Compound	Symmetry	Functional	Result
GaScZn	P63mc, No. 186	DFT-r2SCAN	resistivity times mean free path along worst axis 92.0 ×10⁻¹⁶ Ω m²
BaCr2O8Rb2	R-3m, No. 166	DFT-HSE06	theoretical least direct gap 4.65 eV; theoretical band gap with spin-orbit coupling 4.47 eV
KNa2P3O6N3H3·2H2O	P-1	DFT-HSE06	theoretical band gap 6.67 eV
Ge2I2Se	R-3m, No. 166	DFT-HSE06	theoretical least direct gap 1.45 eV; theoretical band gap with spin-orbit coupling 1.36 eV; theoretical least direct gap with spin-orbit coupling 1.36 eV
Ba4HfMn3O12	R-3m, No. 166	r2SCAN+U	bulk over shear modulus 1.95; longitudinal sound speed 5.81 km/s; transverse sound speed 3.21 km/s; mean sound speed 3.57 km/s; Debye temperature 448 K; minimum lattice thermal conductivity 1.2 W/(m K)
Al3Ca3Ga	C2/m, No. 12	DFT-r2SCAN	colour CIELAB (L*) 79; colour CIELAB (a*) -1; colour CIELAB (b*) -2; colour CIELAB (C*) 2
Cu2GdO4Y	P-3m1, No. 164	DFT-HSE06	theoretical band gap 3.94 eV
Ga6InMg12	R-3, No. 148	DFT-r2SCAN	electrons per atom (filled shells, Ga 4p) 3.0; band centre from the Fermi level (filled shells, Ga 4p) -2.88 eV
LiSH·H2O	C2/m, No. 12	r2SCAN+rVV10	elastic constant (C46) 5.8 GPa
AgCl3CsNa	P21/m, No. 11	DFT-HSE06	theoretical band gap 4.16 eV
C18H16N2O2S2	P-1, No. 2	DFT-HSE06	theoretical band gap 3.75 eV
Pd4Si	Cmmm	DFT-r2SCAN	plasma frequency 5.38 eV; rms Fermi velocity 6.85 ×10⁵ m/s; resistivity times mean free path 12.1 ×10⁻¹⁶ Ω m²; lowest plasma frequency 4.62 eV; highest plasma frequency 6.08 eV; resistivity times mean free path along best axis 10.0 ×10⁻¹⁶ Ω m²